First-principles data

Formula & Functional & Remark & E$_{TS}$ − E$_{IS}$, with the adsorbed reactant as initial state [eV] & E$_{a}$,app (from the gas-phase reactant) [eV] \\
\hline
the reaction CH3NC(CH3)NCH2* → CH3NC(CH3)NCH* + H* on Al/Co-terminated CoAl(110) & rev-vdW-DF2 & this method missed its lab check & 0.24 & -2.79 \\